Computed values

purple plague (Fm-3m), Fe solute, rich limits set by the pure elements or spontaneous vacancies, ignoring other compounds / r2SCAN (remark: this method missed its lab check; this route is in doubt) / Q (V_Al mechanism, equilibrium, Au-rich, from the most stable site): 2.13 eV / Q (V_Al mechanism, equilibrium, Al-rich, from the most stable site): 4.39 eV